Computed values

| formula | symmetry | method | calculated energy band gap [eV] |
|---|---|---|---|
| intermetallic W₂IrPt₅ | Amm2, orthorhombic | PBEsol | 0.0 |